Computed values

ScOI (scandium oxyiodide), substitutional Br on the I site (2-fold site) in a sheet, dopant: Br, 25% by HSE12 (remark: doubtful) -> electron affinity 3.18 eV
GdCrO4 [I41/amd], (110) surface, 5.1 Å film by hybrid DFT (HSE06) (remark: doubtful) -> electron affinity 4.39 eV
tetragonal ordered CuIn₀.₅Al₀.₅S₂ [I4̄2m], (100) facet, 10.8 Å slab by WC -> electron affinity 3.94 eV
monoclinic TbH₂O₂Cl [P2₁/m], (010) facet, 5.4 Å slab by DFT (PBEsol) (remark: not the ground state) -> electron affinity 4.53 eV
tetragonal CsAuBr₃ perovskite, (100) facet, 15.3 Å slab by DFT (PBEsol) -> electron affinity 5.24 eV
MgPbS2 [C2/m], (100) surface, 5.6 Å film by mBEEF -> electron affinity 2.84 eV
rhombohedral InS (indium monosulfide) [R3̄m], nanosheet, 2 monolayers by rVV10 -> electron affinity 5.20 eV
triclinic ordered In₀.₅Al₀.₅As₀.₂₅Sb₀.₇₅ [P1], (010) facet, 11.0 Å slab by optPBE-vdW -> electron affinity 4.23 eV
Cs₂CaCdI₆, (101̄0) surface slab, around 7 Å in thickness by TASK -> electron affinity 1.85 eV
YSiTe3, neutral Si-on-Te antisite in a sheet, 40-atom cell by hybrid DFT (HSE06) -> electron affinity 4.65 eV
monoclinic K₂SCl₆ [C2/m], (001) facet, 11.1 Å slab by DFT-LDA -> electron affinity 4.53 eV
Mg2Pb3S3Se2 [R-3m], (11-20) surface, 4.0 Å film by EV93 -> electron affinity 2.28 eV